MnFe2Pt (Pmm2), +3% uniaxial strain along [010] by GGA-PBE => theoretical E$_{gap}$ 0.00 eV
GeSiO$_{4}$ (C2/m), 1.5 GPa by GGA-PBE => theoretical lowest direct band-gap energy E$_{dir}$ 3.074 eV
Pb$_{2}$GeSi$_{5}$ (Cm), uniaxial strain ε = -2% along [010] by GGA-PBE => theoretical E$_{gap}$ 0.00 eV
Ni$_{4}$CuAl$_{5}$ (P4/m) by SevenNet-0 (machine-learned potential) (remark: without LO-TO splitting) => highest Γ-point phonon frequency 314 cm-1
GaB$_{5}$N$_{4}$As$_{2}$ (P3m1), 4 GPa by r²SCAN (remark: doubtful) => N(E) within ~0.4 eV of E$_{F}$ 0.099 states/eV per atom
CuPt-ordered In$_{2}$PAs by GGA-PBEsol => formation energy from the elements -0.19 eV atom⁻¹
ScLuO3 (R-3c) by r²SCAN => lowest q = 0 optical phonon frequency ν$_{opt}$ (minus sign if imaginary) -252.9 cm-1
Al$_{2}$O$_{3}$ (R3m), (0001) in-plane biaxial strain of -2% by GGA-PBE => electron effective mass 0.37 m0